DFT results

We ran DFT (PBEsol) on tetragonal ZrTa2Ru (No. 99) and found that its Debye temperature from elastic wave velocities is 313.3 K.